Simulation summary

At the hybrid DFT (HSE06) level, As substituting for Se in CdAl4P4Se (space group R3m) (1 in 4) (remark: doubtful: the cells may be in different spin or electronic states, so their differences needn't come from the stated change) shows a computed widest gap near the Fermi level of 1.161 eV, a net spin moment of the cell of 1 μB and a largest spin moment on one atom of 0.311 μB. According to r2SCAN+rVV10, N<sub>O</sub> (next to 1 V) in TaV<sub>3</sub>O<sub>10</sub> (space group No. 115) (5% N doping) has a computed widest gap near the Fermi level of 1.100 eV and a computed gap between filled and empty levels of 1.100 eV.